When Al substituting for Si (site 2 of 4) in Ti3PtSi4 (space group Pm) (6.25% Al) is calculated with PBEsol, the density of states N(E) averaged over approximately E_F ± 0.4 eV is 0.593 states/eV per atom.

When a neutral Ga-on-In antisite (site 3 of 3) in Ir4In5Ga3 (space group P-43m) (48-atom cell) is calculated with r2SCAN, the density of states N(E) averaged over approximately E_F ± 0.4 eV is 0.456 states/eV per atom.

We ran RPBE on a freestanding sheet of HfVO4 (remark: doubtful) and found that its density of states N(E) averaged over approximately E_F ± 0.4 eV is 0.428 states/eV per atom and its electron spin polarization in an energy window around E_F is 99.66 %.

We ran PBEsol on neutral antisite vanadium on the niobium sublattice (site 3 of 3) in trigonal Nb3VSe8 (space group P3m1) (36-atom cell) and found that its density of states N(E) averaged over approximately E_F ± 0.4 eV is 0.730 states/eV per atom, its total spin moment m_s of the cell is 0.000 Bohr magnetons and its maximum local spin moment is 0.000 Bohr magnetons.

We ran PBE on scandium substituting for lanthanum in CsCl-type LaHg (space group Pm-3m) (1 in 16) (remark: doubtful) and found that its density of states N(E) averaged over approximately E_F ± 0.4 eV is 1.149 states/eV per atom.

When a neutral O vacancy (site 8 of 8) in Ba4FeNiO8 (space group Pc) (28-atom cell) is calculated with PBE, the density of states N(E) averaged over approximately E_F ± 0.4 eV is 0.285 states/eV per atom, the electron spin polarization in an energy window around E_F is 20.95 %, the total spin moment m_s of the cell is 12.2 Bohr magnetons and the maximum local spin moment is 2.599 Bohr magnetons.

We ran PBE on a neutral interstitial boron atom in cubic Ta4Co2N (space group Fd-3m) (28-atom cell) and found that its density of states N(E) averaged over approximately E_F ± 0.4 eV is 0.894 states/eV per atom, its electron spin polarization in an energy window around E_F is -8.80 %, its total spin moment m_s of the cell is 4.686 Bohr magnetons and its maximum local spin moment is 0.722 Bohr magnetons.

We ran PBE on the neutral tantalum vacancy (next to 5 C and 1 Si) in orthorhombic Ta3NbC3Si (space group Immm) (32-atom cell) and found that its density of states N(E) averaged over approximately E_F ± 0.4 eV is 0.384 states/eV per atom.

When Ge substituting for Si (site 4 of 4) in HfTi3Si4 (space group Pm) (25% Ge) is calculated with rev-vdW-DF2, the density of states N(E) averaged over approximately E_F ± 0.4 eV is 0.401 states/eV per atom.

When Ga substituting for Si in GeSiC (space group C2/m) (8.33% Ga) is calculated with GFN1-xTB (tight binding), the density of states N(E) averaged over approximately E_F ± 0.4 eV is 0.126 states/eV per atom.

We ran r2SCAN on orthorhombic ZrPbSi3Ge5 (space group Imm2) and found that its density of states N(E) averaged over approximately E_F ± 0.4 eV is 0.209 states/eV per atom.

We ran LDA on cobalt substituting for nickel (next to 3 Au, 1 Cu, 6 Ni and 4 Sn) in rhombohedral Ni4AuCuSn2 (space group R-3m) (25% Co) and found that its density of states N(E) averaged over approximately E_F ± 0.4 eV is 0.737 states/eV per atom.

When RbZnH3 (space group Pm-3m) is calculated with LDA, the density of states N(E) averaged over approximately E_F ± 0.4 eV is 0.068 states/eV per atom.

We ran PBE on a neutral C interstitial in fcc Ir (space group Fm-3m) (27-atom cell) and found that its density of states N(E) averaged over approximately E_F ± 0.4 eV is 0.933 states/eV per atom.

We ran PBEsol on trigonal RuCu2Al6 (space group P-3m1) and found that its density of states N(E) averaged over approximately E_F ± 0.4 eV is 0.388 states/eV per atom.

We ran PBEsol on orthorhombic Fe2CoNi (space group Pmma) and found that its density of states N(E) averaged over approximately E_F ± 0.4 eV is 1.234 states/eV per atom, its electron spin polarization in an energy window around E_F is -15.65 % and its maximum local spin moment is 2.469 Bohr magnetons.

When orthorhombic MnCoP (space group Pnma) is calculated with LDA, the density of states N(E) averaged over approximately E_F ± 0.4 eV is 0.621 states/eV per atom, the electron spin polarization in an energy window around E_F is -12.79 % and the maximum local spin moment is 2.515 Bohr magnetons.

We ran revTPSS on phosphorus substituting for arsenic (site 2 of 2) in tetragonal NaLiFe2As2 (space group P4mm) (1 in 8) and found that its density of states N(E) averaged over approximately E_F ± 0.4 eV is 0.576 states/eV per atom.

When carbon substituting for boron in AlB2-type yttrium diboride (under -1% of biaxial strain in the (0001) plane, 1 in 16) is calculated with PBE, the density of states N(E) averaged over approximately E_F ± 0.4 eV is 0.320 states/eV per atom.

We ran PBEsol on orthorhombic Sc2Hf5ZrN2 (space group Amm2) (remark: doubtful: the average over energy may be far from the value at the Fermi level itself, and can even change the other way) and found that its density of states N(E) averaged over approximately E_F ± 0.4 eV is 0.658 states/eV per atom.

When Pb substituting for Bi in Mn2SbBi (space group P-6m2) (12.5% Pb) is calculated with PBE, the density of states N(E) averaged over approximately E_F ± 0.4 eV is 0.563 states/eV per atom, the electron spin polarization in an energy window around E_F is -8.09 %, the total spin moment m_s of the cell is 53.81 Bohr magnetons and the maximum local spin moment is 3.449 Bohr magnetons.

When trigonal Au2CuSn3 (space group P-3m1) is calculated with optB88-vdW, the density of states N(E) averaged over approximately E_F ± 0.4 eV is 0.341 states/eV per atom.

When trigonal ditantalum carbide (space group P-31m) is calculated with PBE, the density of states N(E) averaged over approximately E_F ± 0.4 eV is 0.388 states/eV per atom, the arithmetic mean of the Voigt and Reuss shear moduli is 142.6 GPa, the Young's modulus (Voigt–Reuss–Hill average) is 363.6 GPa, the stiffness matrix element C11 is 448.4 GPa, the stiffness matrix element C12 is 182.5 GPa and the stiffness matrix element C13 is 169.3 GPa.

We ran BLYP on the neutral selenium vacancy (next to 3 Ge and 3 Se) in rhombohedral GeSb2Se4 (space group R-3m) (28-atom cell) and found that its density of states N(E) averaged over approximately E_F ± 0.4 eV is 0.353 states/eV per atom.

When orthorhombic ScNbRu2Si2 (space group Pmn2_1) is calculated with RPBE, the density of states N(E) averaged over approximately E_F ± 0.4 eV is 0.579 states/eV per atom.

When trigonal SrGa2H2 (space group P-3m1) is calculated with rSCAN, the density of states N(E) averaged over approximately E_F ± 0.4 eV is 0.045 states/eV per atom.

When a neutral Li interstitial in Li4RhH4 (space group I4/m) (36-atom cell) is calculated with AM05, the density of states N(E) averaged over approximately E_F ± 0.4 eV is 0.145 states/eV per atom.

When monoclinic AuCu2AsSeS3 (space group Cm) is calculated with PBE, the density of states N(E) averaged over approximately E_F ± 0.4 eV is 0.511 states/eV per atom and the formation energy referenced to the P-42m phases of AuCu2AsS4 and AuCu2AsSe4 is 1.778 meV atom⁻¹.

We ran PBEsol on tetragonal RuPdZnPb (space group P4mm) and found that its density of states N(E) averaged over approximately E_F ± 0.4 eV is 0.487 states/eV per atom.

When cubic Ag3Au5Zn8 (space group Pm-3m) is calculated with PW91 (remark: doubtful), the density of states N(E) averaged over approximately E_F ± 0.4 eV is 0.234 states/eV per atom.

When cubic Na3AgIn2 (space group Fd-3m) is calculated with LAK (remark: doubtful: the average over energy may be far from the value at the Fermi level itself, and can even change the other way), the density of states N(E) averaged over approximately E_F ± 0.4 eV is 0.333 states/eV per atom.

We ran r2SCAN on Hf3Zr2Sn (space group Pmm2) and found that its density of states N(E) averaged over approximately E_F ± 0.4 eV is 0.831 states/eV per atom.